{"formula": "the aqueous cleavage of the Si-O bond of Si(OSiH3)F2-OSiH3 (a cluster model of SiO2) by water (helped by H3PO4)", "case": "3 further explicit waters, etchant at 1 mol/L, associative path", "xc": "r2SCAN-D4/SMD//B3LYP-D4", "remark": "this method missed its lab check", "TS4 Gibbs energy ΔG referenced to the separate reactants at 25 °C (Si–O bond rupture) [kJ/mol]": 50.3}
{"formula": "cleavage of the Zr–O bond of ZrF3–OSi(OH)3, a molecular model of zirconium silicate, by HF together with H3O⁺ in water", "case": "3 further explicit waters, etchant at 1 mol/L, its parts already together, a path on which the metal first binds the new group", "xc": "r2SCAN-D4/SMD//B3LYP-D4", "remark": "this method missed its lab check; includes the metal's uptake of water; the metal may hold too few waters; forms with a further bridge, which can be much lower, were left out", "TS4 Gibbs energy ΔG referenced to the separate reactants at 25 °C (Zr–O bond rupture) [kJ/mol]": -49.3, "relative free energy of the product complex (PC) at 25 °C, with the sum of the isolated reactants set to zero [kJ/mol]": -68.5}
{"formula": "the aqueous cleavage of the Si-N bond of Si(NH2)3-N(SiH3)2 (a cluster model of silicon nitride) by water (helped by H3PO4)", "case": "3 further explicit waters, etchant at 1 mol/L, associative path", "xc": "ωB97M-V/SMD//B3LYP-D4", "remark": "this method missed its lab check", "ΔG(TS4) vs. separated reactants (Si-O formation, 25 °C) [kJ/mol]": -6.1, "ΔG of adduct intermediate IM4 with respect to the separate reactants at 25 °C [kJ/mol]": -42.2, "Gibbs free energy at 25 °C of adduct intermediate Int5 referenced to the infinitely separated reactants [kJ/mol]": -81.8, "relative Gibbs energy of transition state 6 (separated reactants = 0), H transfer, 25 °C [kJ/mol]": -42.0, "free-energy change for forming the sixth intermediate (adduct) from the separated reactants at 25 °C [kJ/mol]": -48.3, "Gibbs free energy of the Si–N-cleavage TS7 relative to the free reactants at 25 °C [kJ/mol]": -19.4}
{"formula": "aqueous cleavage of the Si-O bond of SiF-O at a corner of the prism Si6O9, on the edge between its two triangles, whose other corners bear H (a cluster model of SiO2) by HF", "case": "3 further explicit waters, etchant at 1 mol/L, associative path", "xc": "LC-ωPBE-D3(BJ)/SMD//B3LYP-D4", "remark": "this method missed its lab check", "TS4 Gibbs energy ΔG referenced to the separate reactants at 25 °C (Si–O bond rupture) [kJ/mol]": 46.9, "relative free energy of the product complex (PC) at 25 °C, with the sum of the isolated reactants set to zero [kJ/mol]": 29.9}
{"formula": "reaction of H3PO4 with SiF3–N(CH3)SiH3 (model compound for SiCN) that cleaves the Si–N linkage in aqueous solution", "case": "3 further explicit waters, etchant at 1 mol/L, associative path", "xc": "PBE0-D3(BJ)/SMD//B3LYP-D4", "remark": "this method missed its lab check; no saddle was found, so a constrained structure stands in for it", "ΔG‡ of TS4 measured from the separated reactants at 25 °C (Si–N scission and H transfer) [kJ/mol]": 12.7}
{"formula": "aqueous Si-N acid hydrolysis of Si(NH2)2(OH)-NHSiH3 (SiN cluster model) with H3O⁺", "case": "2 further explicit waters, etchant at 1 mol/L, associative path", "xc": "ωB97M-V/C-PCM//B3LYP-D4", "remark": "this method missed its lab check", "Gibbs free energy change at 25 °C from the separated reactants to transition state 4 (in which 2 H transfers occur) [kJ/mol]": -22.2, "ΔG of adduct intermediate IM4 with respect to the separate reactants at 25 °C [kJ/mol]": -90.4, "G_rel of the 5th TS (Si-N bond scission, T = 25 °C, referenced to separated reactants) [kJ/mol]": -76.6, "relative free energy of the product complex (PC) at 25 °C, with the sum of the isolated reactants set to zero [kJ/mol]": -129.8}
{"formula": "Si–N bond rupture upon H3PO4 attack on the silicon nitride model compound SiF3-N(SiH3)2 in aqueous media", "case": "2 further explicit waters, etchant at 1 mol/L, associative path", "xc": "PBE0-D3(BJ)/SMD//B3LYP-D4", "remark": "this method missed its lab check", "ΔG(TS4) vs. separated reactants (Si-O formation, 25 °C) [kJ/mol]": 42.3, "ΔG of adduct intermediate IM4 with respect to the separate reactants at 25 °C [kJ/mol]": 6.0, "Gibbs energy of the hydrogen-transfer transition state TS5 referenced to infinitely separated reactants at 25 °C [kJ/mol]": 5.5, "Gibbs free energy at 25 °C of adduct intermediate Int5 referenced to the infinitely separated reactants [kJ/mol]": 3.5, "Gibbs energy of the sixth transition state relative to the separated reactants (Si-N breaks and H transfer, 25 °C) [kJ/mol]": 22.1, "relative free energy of the product complex (PC) at 25 °C, with the sum of the isolated reactants set to zero [kJ/mol]": -15.4}
{"formula": "the aqueous cleavage of the Si-N bond of SiF3-N(SiH3)2 (a cluster model of silicon nitride) by HF", "case": "2 further explicit waters, etchant at 1 mol/L, associative path", "xc": "LC-ωPBE-D3(BJ)/SMD//B3LYP-D4", "remark": "this method missed its lab check; no saddle was found, so a constrained structure stands in for it", "TS4 Gibbs energy ΔG referenced to the separate reactants at 25 °C (Si–N bond rupture) [kJ/mol]": -5.2}